* a-Ga-Zn-O (cation ratio Ga:Zn = 1:1), Zn atom (bonded to 4 O; to 3 O without the defect; 3.19 Å from the defect) at an O vacancy (charge +2; the missing O was bonded to 2 Ga and 1 Zn; nearest metals Zn at 1.8 Å, Ga at 2.0 Å, Ga at 2.4 Å, Ga at 3.0 Å and Zn at 3.2 Å): LAK on r2SCAN geometries (remark: such values missed their lab check; a learned potential made the glass) QCC C_Q for Zn-67 23.2 MHz
* a-Ga-Zn-O (cation ratio Ga:Zn = 1:5), Zn atom (bonded to 3 O; to 4 O without the defect; 2.73 Å from the defect) at an O vacancy holding one H (charge -1; as H on metal; the missing O was bonded to 1 Ga and 3 Zn; nearest metals Ga at 1.6 Å, Zn at 1.8 Å, Zn at 2.1 Å, Zn at 2.7 Å and Ga at 3.2 Å): HSE06 on r2SCAN geometries (remark: such values missed their lab check; a learned potential made the glass; metals trap two of the electrons, and in HSE06 such forms are almost never as stable as charge +1) QCC C_Q for Zn-67 58.9 MHz
* a-In-Zn-O (cation ratio In:Zn = 1:2), Zn atom (bonded to 4 O at 1.92 to 2.09 Å), quenched structure 6, no defects: r2SCAN with semicore states (remark: such values missed their lab check; a learned potential made the glass) QCC C_Q for Zn-67 -23.6 MHz
* a-In-Zn-O (cation ratio In:Zn = 1:5), Zn atom (bonded to 4 O; 3.37 Å from the defect) at interstitial H (charge -1; as H on metal; nearest metals In at 1.8 Å, Zn at 1.8 Å, Zn at 2.8 Å, Zn at 2.9 Å and Zn at 3.0 Å): LAK on r2SCAN geometries (remark: such values missed their lab check; a learned potential made the glass; usually not the lowest form at this charge) QCC C_Q for Zn-67 25.0 MHz
* a-Ga-Zn-O (cation ratio Ga:Zn = 1:2), Zn atom (neighbours O at 1.97, 2.02 and 2.03 Å; H at 1.62 Å; nearest metal Zn at 2.72 Å; 1.62 Å from the defect) at an O vacancy with one H 2.8 Å away (charge -1; as H on metal; the missing O was bonded to 3 Ga; the metals nearest to the vacant site are Ga at 1.5 Å, Ga at 1.6 Å, Ga at 2.5 Å, Zn at 3.3 Å and Zn at 3.7 Å): DFT-r2SCAN (remark: such values missed their lab check; a learned potential made the glass; metals trap two of the electrons, and in HSE06 such forms are almost never as stable as charge +1) QCC C_Q for Zn-67 29.4 MHz, electric field gradient asymmetry parameter 0.60
* a-In-Zn-O (cation ratio In:Zn = 1:3), Zn atom (bonded to 4 O; 4.00 Å from the defect) at an O vacancy (charge +2; the missing O was bonded to 2 In and 1 Zn; nearest metals In at 2.4 Å, In at 2.4 Å, Zn at 2.7 Å, Zn at 3.0 Å and Zn at 3.4 Å): LAK on r2SCAN geometries (remark: such values missed their lab check; a learned potential made the glass) QCC C_Q for Zn-67 22.4 MHz
* amorphous InGaZnO4, Zn atom (neighbours O at 2.08, 2.13, 2.15 and 2.15 Å; H at 1.58 Å; nearest metal Zn at 2.73 Å; 1.58 Å from the defect) at an O vacancy with one H 2.7 Å away (charge -1; as H on metal; the missing O was bonded to 1 In and 3 Zn; the metals nearest to the vacant site are In at 1.4 Å, Zn at 2.2 Å, Zn at 2.4 Å, Zn at 3.0 Å and In at 3.2 Å): LAK on r2SCAN geometries (remark: such values missed their lab check; a learned potential made the glass; metals trap two of the electrons, and in HSE06 such forms are almost never as stable as charge +1; includes a lasting rearrangement of the glass) QCC C_Q for Zn-67 -24.1 MHz, electric field gradient asymmetry parameter 0.82